DFT results

Crystal  System  Method  Electron affinity χ [eV]
CaMg<sub>2</sub>Sb<sub>2</sub>  slab model of the (0001) surface, ~8 Å thick  GGA-PBE  2.5